Computed values

| Compound | System | Theory | Remark | Result |
|---|---|---|---|---|
| amorphous Ga-Zn oxide (Ga:Zn = 1:1) | Zn atom (bonded to 5 O at 1.86 to 2.26 Å), defect-free, quenched sample 8 | r2SCAN | such values missed their lab check; a learned potential made the glass; the sign means little, as η is near 1 | ⁶⁷Zn quadrupolar coupling constant C_Q 25.1 MHz; EFG asymmetry parameter η 0.92 |
| amorphous indium-zinc oxide (1:2 In:Zn) | Zn atom (bonded to 4 O; 2.35 Å from the defect) at interstitial H (charge -1; as a hydroxyl; nearest metals Zn at 2.2 Å, Zn at 2.4 Å, Zn at 2.5 Å, In at 2.7 Å and In at 2.7 Å) | HSE06 on r²SCAN geometries | such values missed their lab check; a learned potential made the glass; metals trap two of the electrons, and in HSE06 such forms are almost never as stable as charge +1; includes a lasting rearrangement of the glass | ⁶⁷Zn quadrupolar coupling constant C_Q -10.5 MHz |
| amorphous In-Zn oxide (In:Zn = 1:3) | Zn atom (bonded to 4 O; 2.97 Å from the defect) at interstitial H (charge -1; as a hydroxyl; nearest metals Zn at 2.4 Å, Zn at 2.4 Å, Zn at 2.7 Å, Zn at 2.8 Å and Zn at 2.9 Å) | r2SCAN | such values missed their lab check; a learned potential made the glass; it may ionize in a larger cell; metals trap two of the electrons, and in HSE06 such forms are almost never as stable as charge +1; includes a lasting rearrangement of the glass | ⁶⁷Zn quadrupolar coupling constant C_Q -15.8 MHz; EFG asymmetry parameter η 0.64 |
| amorphous 1:3:6 indium-gallium-zinc oxide | Zn atom (bonded to 4 O at 1.91 to 2.50 Å), pristine, quenched model 6 | r2SCAN | such values missed their lab check; a learned potential made the glass | ⁶⁷Zn quadrupolar coupling constant C_Q 36.2 MHz; EFG asymmetry parameter η 0.24 |